Compound; Space group; Theory; Remark; Energy of formation [eV per atom]
RhTeBr; P3m1; PET-OMat-S+D3(BJ) (machine-learned potential); -; -0.54
Ir2Rh2Zn2AlIn; P-42m; LDA; doubtful: it includes the strain energy of another functional's geometry; -0.46
Zr2NbVO8F2; Cm; WC; doubtful: it includes the strain energy of another functional's geometry; -3.02
Hf4GaGeC2; P-6m2; r2SCAN+rVV10; doubtful: it includes the strain energy of another functional's geometry; -0.91